Computed values

* dissociative electron attachment to gas-phase SbCl2Br yielding Cl⁻ and SbClBr: PBE0-D3(BJ)//ωB97X-D3(BJ) (remark: not checked against measurements) 0 K thermochemical limit for the reaction -0.20 eV
* a 6-atom Cu cluster on Rh(111), lowest heaped or upright form: DFT-PBEsol shortest intracluster Cu–Cu distance 2.32 Å, shortest bond length to surface Rh 2.48 Å, net atomic charge summed over the cluster, Bader method 0.52 e, μ_spin(cluster), Hirshfeld 0.0 μ_B, adhesion energy relative to the free cluster frozen in its supported geometry (positive = bound) 10.38 eV